{"formula": "tetragonal ScRhP", "sg": "No. 129", "xc": "r2SCAN", "formation energy [eV atom⁻¹]": -1.24}
{"formula": "triclinic Sb5O7F9", "sg": "No. 1", "xc": "HSE06", "theoretical lowest direct bandgap [eV]": 4.09, "crystallographic density D_x [g/cm³]": 4.43, "E_hull (compound itself excluded from the hull) [meV per atom]": 32}
{"formula": "monoclinic Hf3O5", "sg": "No. 5", "xc": "r2SCAN", "net spin moment [μB/atom]": 0.00}
{"formula": "MnOs2O6", "sg": "P42/mnm", "xc": "r²SCAN+U", "G [GPa]": 87, "Young's modulus (Y) [GPa]": 227}
{"formula": "Fr2PtSb2", "sg": "Cmcm", "case": "(130) surface", "xc": "r2SCAN", "remark": "perhaps lowered by a distortion", "surface energy σ [J/m^2]": 0.17}
{"formula": "monoclinic Y4B", "sg": "No. 10", "xc": "r2SCAN", "remark": "the magnetic order is undecided", "largest atomic magnetic moment [Bohr magnetons]": 0.45, "magnetisation μ_0M [T]": 0.15, "abs(P(E_F)) [%]": 8, "min(E_non-FM) − E_FM [meV per magnetic atom]": -1}
{"formula": "La2TbTiO6", "sg": "P21/c", "xc": "r²SCAN+U", "remark": "4f levels left out", "theoretical lowest direct bandgap [eV]": 1.52}
{"formula": "monoclinic Co3Sn3As4", "sg": "No. 14", "xc": "r²SCAN+rVV10", "largest atomic magnetic moment [Bohr magnetons]": 0.47, "magnetisation μ_0M [T]": 0.04, "abs(P(E_F)) [%]": 39, "min(E_non-FM) − E_FM [meV per magnetic atom]": 6}
{"formula": "tetragonal TiTa7Fe4Ir6Sn8", "sg": "No. 115", "case": "double counting: fixed, bands: r2scan, kelvin: 600", "xc": "r²SCAN+DMFT at 600 K with a fixed double counting, paramagnetic", "DMFT-calculated electronic gap of the paramagnet [eV]": 0.0, "largest long-time local moment (z component, paramagnetic DMFT) [Bohr magnetons]": 0.60, "max. local √⟨m_z²⟩ (DMFT) [Bohr magnetons]": 1.75}
{"formula": "tetragonal MnFe2S4", "sg": "No. 82", "xc": "r2SCAN", "mean atomic volume [Å^3/atom]": 21.3}
{"formula": "Sn2GeO6", "sg": "Pnma", "xc": "r²SCAN+rVV10", "net spin moment [μB/atom]": 0.00}
{"formula": "SiOF2", "sg": "Ama2", "xc": "r2SCAN", "mean atomic volume [Å^3/atom]": 13.3}